Simulation summary

r2SCAN+rVV10 run on Bi_3 cluster on the clean ZrN(100) surface, energetically best mounded or standing shape (remark: the program warned about an electronic state) finished: shortest Bi-Bi bond length in the cluster = 2.91 angstrom, min. distance to a surface nitrogen atom = 3.00 angstrom, total Bader charge of the cluster = -1.04 e, net spin magnetisation of the cluster by Hirshfeld partitioning = 0.9 Bohr magnetons, E_adh, frozen free-cluster reference (positive = bound) = 3.23 eV